Simulation summary

α-cristobalite SiO2(101) with 4.9 single silanols per nm², band of the O-H stretch of OH bonded to Si and Sn (one mode per cell) at the reacting site before the step Sn-O-H* + HfCl4 → Sn-O-HfCl3* + HCl (earlier: SnCl4 binds at O-H and loses Cl as HCl, then H2O replaces the grafted group's Cl with OH, releasing HCl (three times)), 1.6 nm² cell / r2SCAN+rVV10 / average bond length for the stretching mode 0.969 Å / longitudinal interatomic force constant (Cartesian IFC) of the bond 46.6 eV/Å²